When the (0001) surface of Na2MgSc2Te5 [P3m1] is calculated with r²SCAN+rVV10, the surface energy is 0.54 J/m2.

We ran r²SCAN on the (111) cubic FeBe2 surface [Fd-3m, cubic] and found that its surface energy is 2.84 J/m2.

When the (01-12) ilmenite CoMnO3 surface is calculated with r²SCAN, the surface energy is 1.30 J/m2.

We ran r²SCAN on the (111) surface of Fe2RhGe [F-43m] and found that its surface energy is 1.79 J/m2.

When the (11-20) rhombohedral Zr6MnRu3Al2O2 surface [R-3m, rhombohedral] is calculated with GGA-PBEsol, the surface energy is 2.10 J/m2.

When the (310) cubic NbO surface [Pm-3m, cubic] is calculated with r²SCAN, the surface energy is 2.04 J/m2.

We ran r²SCAN on the (001) orthorhombic Y2PtAl surface [Amm2, orthorhombic] and found that its surface energy is 0.91 J/m2.

We ran r²SCAN on the (011) surface of Ag2TeO3 [P21/c] and found that its surface energy is 0.33 J/m2.

We ran r²SCAN on the (211) surface of ZrMn4Si2 [P42/mnm] and found that its surface energy is 1.84 J/m2.

We ran r²SCAN on the (310) cubic LiHfPtAl surface [F-43m, cubic] and found that its surface energy is 1.40 J/m2.

When the (101) surface of Mn2CuAl [P4/mmm] is calculated with r²SCAN, the surface energy is 1.65 J/m2.

We ran r²SCAN on the (001) monoclinic Ti9In3O2 surface [C2/m, monoclinic] and found that its surface energy is 1.52 J/m2.

When the (301) tetragonal Mn2NiAu surface [I4/mmm, tetragonal] is calculated with r²SCAN, the surface energy is 1.58 J/m2.

We ran r²SCAN on the (131) orthorhombic Ni5Si surface [Cmmm, orthorhombic] and found that its surface energy is 2.05 J/m2.

We ran r²SCAN on the (211) cubic Co2FeSi surface [Fm-3m, cubic] and found that its surface energy is 2.66 J/m2.

We ran r²SCAN on the (11-1) monoclinic Li3AlF6 surface [C2/m, monoclinic] and found that its surface energy is 0.30 J/m2.

We ran r²SCAN+rVV10 on the (11-21) hexagonal NaHgAs surface [P-62m, hexagonal] and found that its surface energy is 0.51 J/m2.

Measurements on TiO2 (rutile, P42/mnm) find a mean surface energy of 2.2 J/m² (calorimetry). We ran r²SCAN on the (310) monoclinic TiO2 surface [C2/c, monoclinic] and found that its surface energy is 0.69 J/m2.

We ran r²SCAN on the (211) cubic Ta3W surface [Pm-3n, cubic] and found that its surface energy is 2.87 J/m2.

We ran r²SCAN on the (010) orthorhombic V3BC2 surface [Cmcm, orthorhombic] and found that its surface energy is 1.33 J/m2.

When the (01-12) rhombohedral HgReCl6 surface [R-3, rhombohedral] is calculated with r²SCAN+rVV10, the surface energy is 0.26 J/m2.

We ran r²SCAN on the (210) orthorhombic YPaOs surface [Pnma, orthorhombic] and found that its surface energy is 1.36 J/m2.

When the (021) monoclinic CeSm2Ru2 surface [C2/c, monoclinic] is calculated with r²SCAN, the surface energy is 0.98 J/m2.

When the (101) monoclinic Bi2Fe3O7 surface [P21, monoclinic] is calculated with r²SCAN+rVV10, the surface energy is 0.66 J/m2.

When the (112) tetragonal Mn2Co4SiAs surface [P4/mmm, tetragonal] is calculated with r²SCAN, the surface energy is 2.00 J/m2.

We ran r²SCAN+rVV10 on the (130) surface of BaHgSnTe4 [I222] (remark: may be polar) and found that its surface energy is 0.44 J/m2.

When the (110) surface of SiCN2 [Pmn21] is calculated with r²SCAN, the surface energy is 0.99 J/m2.

We ran r²SCAN on a (101) slab of orthorhombic VO(AsO4) [Pnma, orthorhombic] and found that its surface energy is 0.55 J/m2.

We ran r²SCAN on the (231) tetragonal W4Si surface [I4/m, tetragonal] and found that its surface energy is 3.06 J/m2.

When the (121) surface of Ti3BO [Pnma] is calculated with r²SCAN, the surface energy is 2.49 J/m2.

We ran r²SCAN on the (001) surface of Ca2Sc2O5 [Cmcm] and found that its surface energy is 1.23 J/m2.

When the (10-14) rhombohedral Hf4N3 surface [R3m, rhombohedral] is calculated with r²SCAN, the surface energy is 2.05 J/m2.